DFT results

oxygen-vacancy–nitrogen complex near the amorphous HfO2/amorphous SiO2 interface (model no. 2) (at a depth of 1.0 Å in amorphous HfO2 from interface 1) was studied in HISS (remark: one site in one model; includes a wider rearrangement of the stack; an unsure charge correction; the same calculation in HSE06 missed its lab check), where its +5/+4 trap level above the valence band edge of amorphous HfO2 equals 1.65 eV, its +4/+2 trap level above the valence band edge of amorphous HfO2 equals 2.46 eV and its +4/0 trap level above the valence band edge of amorphous HfO2 equals 2.44 eV.